Crystal, Space group, System, Functional, Remark, Result
amorphous In-Ga oxide (In:Ga = 3:1), -, "In atom (bonded to 5 O; 3.48 Å from the defect) at an O vacancy (charge +2; the missing O was bonded to 2 In and 1 Ga; nearest metals In at 2.5 Å, In at 2.6 Å, Ga at 2.9 Å, Ga at 3.1 Å and In at 3.5 Å)", LAK on r2SCAN geometries, "such values missed their lab check, which had only other elements; a learned potential made the glass; the sign means little, as η is near 1", C_Q(¹¹⁵In) -368 MHz
gas-phase dissociative ionization e⁻ + BMe(NMe2) → B(NMe2)⁺ + CH3 + 2 e⁻, -, -, r2SCAN-D4//ωB97X-D3(BJ), not checked against measurements, thermochemical threshold E_th(0 K) 11.11 eV
"aqueous conversion of [Ru(OH)4(H2O)2] (octahedral, triplet) to [Ru(OH)4(H2O)] (trigonal bipyramidal, singlet)", -, any H2O consumed or released counted as liquid water, LC-ωPBE-D3(BJ)/SMD//B3LYP-D4 with no outer waters, not checked against measurements, standard Gibbs energy change at 25 °C 5.0 kJ/mol
Al2Y, Fd-3m, V_{Al}, PBEsol + defect scattering theory, not checked against measurements, dρ_0/dc (c → 0) 26.7 μΩ cm per at.%
aluminum, Fm-3m, "freestanding NW (wire axis ∥ [100], D = 0.87 nm), 15 atoms per unit cell", DFT-r2SCAN, this method missed its lab check on elements' work functions, WF 4.29 eV
In9Ni4Y11, Cmmm, r2SCAN-optimized geometry with lattice parameters c < a < b, LAK, -, areal ballistic conductance for transport normal to the (001) plane 0.397 ×10¹⁵ S/m²; areal ballistic conductance for transport normal to the (100) plane 0.184 ×10¹⁵ S/m²; areal ballistic conductance for transport normal to the (010) plane 0.151 ×10¹⁵ S/m²; areal ballistic conductance for transport normal to the (110) plane 0.180 ×10¹⁵ S/m²; areal ballistic conductance for transport normal to the (101) plane 0.391 ×10¹⁵ S/m²; areal ballistic conductance for transport normal to the (011) plane 0.394 ×10¹⁵ S/m²
C2H6(ads) → C2H5(ads) + H(ads) on Si-terminated IrSi(011) (axes b < a < c), -, -, harmonic transition-state theory on RPBE//rev-vdW-DF2, -, log10 of the reverse reaction rate per site in s⁻¹ at unit coverages and 300 °C 0.6; common logarithm of the reaction probability per molecule striking the surface from the gas at 300 °C -14.0
amorphous InGaZnO4 surface at a coverage of 6.9 OH per nm², -, "N atom (bonded to 2 C and Si) of intact adsorbed SiH(NMe2)3, adsorbate coverage of 0.86 per nm²", HSE06 ΔSCF on r2SCAN+rVV10 geometries, "its lab check passed, but had no case like this; one small patch, and a learned potential made the glass; the surface is metastable, as it has a lower form; at best metastable, as a reacted form is lower", N 1s XPS peak position on a binding-energy scale zeroed at the adsorbate-free surface's vacuum level and calibrated with one measured line 402.79 eV
one F atom replacing one O atom in amorphous In-Ga-Zn oxide (In:Ga:Zn atomic ratio 1:2:1), -, "E_F = E_C, μ = ½E(F2) and ½E(O2), site with original d(O–Ga) = 1.84 Å, d(O–Zn) = 1.92 Å, d(O–In) = 2.10 Å", HISS, a learned potential made the glass; not checked against measurements; one site in one model, formation energy in charge state +1 -0.12 eV; formation energy in charge state -1 0.30 eV
the reaction CHNH* → HCN* + H* on Mo(321), -, -, rev-vdW-DF2, not checked against measurements, reaction energy for separately adsorbed reactants and products -0.79 eV
monoclinic ZrO2(-111) hydroxylated to 4.5 bridged OH groups/nm², -, "C atom (in C5H7O2; bonded to 3 H and C; one of 2 alike) of reacted acetylacetone (enol) (split into C5H7O2 (on Zr) and H (on O)), adsorbate coverage of 0.75 per nm²", PBEsol ΔSCF on r2SCAN+rVV10 geometries, not checked against measurements; other products may be lower, "C 1s core-level shift with respect to C bound to 3 H and one C in gas-phase acetylacetone, 1.49 Å from its non-hydrogen neighbour -1.41 eV"
interstitial H near the interface of SiO2 on the polar faces of GaN, -, "2.4 Å into amorphous SiO2 from interface 2, N face (000-1) of GaN against SiO2, bonded to 1 O at charge +1 and to 1 Ga at charge -1", DFT-HSE06, one site in one model; shallow levels aren't counted; its depth differs with its charge, stable charge state at the VBM of GaN 1 e; equilibrium charge state with E_F at the conduction band edge of GaN -1 e
a vacancy of O at the 180° domain wall on (010) in polar orthorhombic (Pca21) HfO2, -, "with the tetragonal pattern reversed and the polar layers in register, which is locally Pbca, charge 0, defect at (0.25, 0.25, 0.25) of the non-polar parent's cell, 4-fold O site, one defect per 53 Å² of wall, wall moving with oxygen staying in its cation tetrahedron", HSE06 on r2SCAN+rVV10 geometries, not checked against measurements, "energy barrier for the DW to step through the point defect, easy direction of motion 1.942 eV; energy barrier for the DW to step through the point defect, hard direction of motion 1.943 eV; ΔE_barrier for the DW to pass the defect, overall, easier direction 1.953 eV; overall activation energy for the domain wall to cross the defect, harder direction 1.959 eV; domain-wall propagation barrier in the absence of the defect, at equal wall area 1.934 eV"
aqueous cleavage of the Si-F bond of Si(OSiH3)3-F (a cluster model of fluorinated SiO2) by NH3, -, "microsolvated by 3 extra waters, 1 mol/L etchant, associative route", LC-ωPBE-D3(BJ)/SMD//B3LYP-D4, this method missed its lab check, "Gibbs free energy of association of the separated reactants into the reactant complex at 25 °C 36.1 kJ/mol; G(TS1) − G(separated reactants) for Si–N formation at 25 °C 58.2 kJ/mol; relative Gibbs energy of the intermediate adduct (25 °C, separated reactants taken as zero) 26.7 kJ/mol; G_rel(TS2) at 25 °C (Si–F bond rupture, isolated reactants = 0) 89.2 kJ/mol; Gibbs free energy change from the separated reactants to the product complex at 25 °C 60.1 kJ/mol"
"Si(100)-(2×1), with one Cl on each dimer atom", -, "etch step (*Ge)SiCl3 + Cl(g) → *Ge• + SiCl4(g) (Cl• breaking the last Si-Ge back bond, from the Si side; once the site has reacted with 2 Cl2; Ge in place of two of the site's Si neighbours), 1.18 nm² cell", HSE06-D3(BJ)//r2SCAN+rVV10, this method missed its lab check on barriers; includes the strain of a crowded layer; semilocal DFT tends to lower or remove radicals' barriers, "intrinsic activation energy (relative to the adsorbed reactant) 0.60 eV; barrier for the reverse step, starting from the adsorbed products 4.91 eV"
zinc-blende GeSi, F-43m, Ba on Ge's site, DD-RSH-CAM, not converged with the cell's size, transition level ε(0/-1) measured from the VBM 0.46 eV; transition level ε(0/-1) measured down from the CBM 0.55 eV
the gas-phase dissociative ionization e⁻ + MeCH=NH → HCNH + CH3⁺ + 2 e⁻, -, parent molecule: ethanimine, CCSD(T)//ωB97X-D3(BJ), -, thermochemical threshold E_th(0 K) 13.60 eV
amorphous indium-gallium oxide (1:2 In:Ga), -, "O atom (bonded to 1 In and 2 Ga at 1.83 to 2.09 Å), quenched structure 1, no defects", LAK on r2SCAN geometries, such values missed their lab check; a learned potential made the glass, ¹⁷O QCC (C_Q) 5.10 MHz
"bare Ru(0001) following nitrogen adsorption, 4.0 × 10¹⁴ cm⁻² N added", -, "reaction 1/2 N2(g) → N(surface), 0.76 nm² slab cell", r2SCAN+rVV10, this method missed its lab check, "integral reaction energy at this coverage, averaged from zero coverage -1.24 eV; interval-averaged reaction energy (coverage from 1.3/nm² to the current coverage) -1.15 eV"
vapor-phase conversion of TiI4 to Ti((CH3)3CNH)I3 by protonolysis with (CH3)3CNH2 (byproduct HI), -, -, transition-state theory with Eckart tunneling on PBE0-D3(BJ)//ωB97X-D3(BJ), the same calculation in ωB97M-V missed its lab check on rates, log₁₀ of the rate coefficient in cm³ molecule⁻¹ s⁻¹ at 100 °C in the high-pressure limit -19.5; log₁₀ of the rate coefficient in cm³ molecule⁻¹ s⁻¹ at 200 °C in the high-pressure limit -18.6; log₁₀ of the rate coefficient in cm³ molecule⁻¹ s⁻¹ at 300 °C in the high-pressure limit -17.9; log₁₀ of the rate coefficient in cm³ molecule⁻¹ s⁻¹ at 400 °C in the high-pressure limit -17.4
4H-silicon carbide, -, "C_{i}–Si_{C}, 4H polytype, charge 0, on the C site with 4 Si at 1.89 Å, atom: C with 1 C at 1.49 Å and 3 Si at 1.77 to 1.86 Å, part of the defect", HSE06 ΔSCF on r2SCAN geometries, such values missed their lab check, C 1s core-level binding energy shift relative to the average over C sites in the perfect crystal -0.59 eV
aluminum nitride, F-43m, "As_N at the (111) intrinsic stacking fault, charge state 0", r2SCAN (VASP), -, relaxation volume far from the fault 18.0 Å3
gas-phase dissociation NHMe → CH3 + NH, -, parent molecule: methylaminyl radical, CCSD(T)//ωB97X-D3(BJ), not checked against measurements, D_0 3.25 eV
dimolybdenum nitride, I41/amd, "Si solute, chemical potentials bounded by the elemental phases or spontaneous vacancy formation, competing compounds not considered", PBEsol on r2SCAN geometries, "not checked against measurements; the host's order may not be its lowest; the perfect host can distort, which makes this less sure; a lower, rearranged form of the interstitial may be missing; a lower, disordered structure isn't counted; this route is in doubt", "activation energy for interstitial diffusion at equilibrium under Mo-rich conditions, referenced to the most stable site 4.94 eV; activation energy for interstitial diffusion at equilibrium under N-rich conditions, referenced to the most stable site 5.24 eV"
the gas-phase reaction HfPh(NMe2)3 → Hf(NMe2)3 + Ph, -, -, CCSD(T)//PBE0-D3(BJ), not checked against measurements, enthalpy of bond dissociation at 298 K 383.2 kJ/mol
gaseous In(OH2)⁻, -, "triplet, in loosely held pieces, anion of: aquaindium", ωB97X-D3(BJ), -, harmonic normal-mode frequency no. 1 of 6 counted from the lowest 87 cm⁻¹; harmonic normal-mode frequency no. 2 of 6 counted from the lowest 100 cm⁻¹; harmonic normal-mode frequency no. 3 of 6 counted from the lowest 294 cm⁻¹; harmonic normal-mode frequency no. 4 of 6 counted from the lowest 1638 cm⁻¹; harmonic normal-mode frequency no. 5 of 6 counted from the lowest 3734 cm⁻¹; harmonic normal-mode frequency no. 6 of 6 counted from the lowest 3774 cm⁻¹
"the aqueous conversion of [NbO(OH)3(H2O)2] (distorted octahedral, singlet) to [NbO(OH)3] (tetrahedral, singlet)", -, balanced by liquid water, ωB97M-V/SMD//B3LYP-D4 with no outer waters, not checked against measurements, standard Gibbs energy change at 25 °C -1.9 kJ/mol
amorphous In2O3, -, "In atom (bonded to 5 O; to 6 O without the defect; 3.00 Å from the defect) at interstitial H (charge -1; as a hydroxyl; nearest metals In at 2.6 Å, In at 2.7 Å, In at 3.0 Å, In at 3.1 Å and In at 3.2 Å)", DFT-r2SCAN, "not checked against measurements; a learned potential made the glass; it may ionize in a larger cell; metals trap two of the electrons, and in HSE06 such forms are almost never as stable as charge +1; includes a lasting rearrangement of the glass; without the cell's charged background, about 0.2 eV higher per unit of positive charge; with the core hole its sign may differ", initial-state indium 1s core-electron binding energy minus its mean value in the film without defects -0.02 eV; initial-state In 1s core-level binding energy shift relative to the same atom in the defect-free structure 0.22 eV
adsorbed TiF4 on Si/Ti-terminated Ti5Si3(0001), -, -, RPBE//rev-vdW-DF2, the same calculation in rev-vdW-DF2 missed its lab check; the program warned about an electronic state, chemisorption or physisorption energy (negative if bound) -1.11 eV; formation energy w.r.t. Ti(s) + HF(g) + H2(g) -6.80 eV
elementary step CH3O* → HCHO* + H* at the Al/Ni-terminated (110) surface of NiAl, -, -, RPBE//rev-vdW-DF2, not checked against measurements, reaction energy for separately adsorbed reactants and products 0.78 eV
substitutional N at a site 2.3 Å below the Pt(111) surface, -, optimized geometry has N off its nominal site, r2SCAN+rVV10 on rescaled rev-vdW-DF2 geometries, "the same calculation in rev-vdW-DF2 missed its lab check on pure metals; metastable, as the impurity lies over 1 eV lower away from the site", "substitution energy of N for Pt (N referenced to gas-phase NH3 minus 3/2 H2, Pt to solid Pt) 3.18 eV; solute segregation energy (zero at the corresponding site 4.6 Å deep, negative where this site is more stable) -0.16 eV"
gas-phase dissociative ionization e⁻ + Ru(tBu-dad) → Ru⁺ + tBu-dad + 2 e⁻, -, "tBu-dad: 1,4-di-tert-butyl-1,4-diazabutadiene", ωB97M-V//ωB97X-D3(BJ), not checked against measurements; far from the other functionals; a ground state's spin is unsure; an atom's spin-orbit lowering may be too small, thermochemical threshold E_th(0 K) 9.19 eV